RPBE//rev-vdW-DF2 gives the reaction C2H6* → C2H5* + H* on Mo(321) an E$_{TS}$ − E(gas-phase reactant) of 0.83 eV.